Compound  Symmetry  Case  Functional  Hole mass in HSE06, in the lightest direction [mₑ]  Hole mass in HSE06, in the heaviest direction [mₑ]  Assured density-of-states mass of the holes in HSE06 [mₑ]  Complexity factor of the holes in HSE06  Assured complexity factor of the holes in HSE06  Least vertical distance from the holes' band to the next, near its edge, in HSE06 [eV]
ZnAlAsSe  R3m, rhombohedral  carriers: holes  HSE06  0.38  1.53  0.53  1.1  1.1  0.08